First-principles data

* Sr4PSbICl [P2/m]: TM (remark: doubtful: the cell and its end members may not have kept one structure) alloy formation enthalpy from the P2/m parent compounds Sr4PSbI2 and Sr4PSbCl2 36.47 meV atom⁻¹